Simulation summary

| Formula | Symmetry | Method | Electron effective mass [m0] |
|---|---|---|---|
| Cs3Pb2I2Cl5 | I4/mmm, no. 139 | r2SCAN+rVV10 | 0.43 |
| cesium potassium silver oxide (CsK2AgO2) | I4/mmm, no. 139 | r2SCAN+rVV10 | 0.80 |
| Li3In(PO4)2 | C2/m, no. 12 | r2SCAN | 0.61 |
| manganese indium titanium telluride (MnInTiTe3) | P21/m, no. 11 | r2SCAN+rVV10 | 1.30 |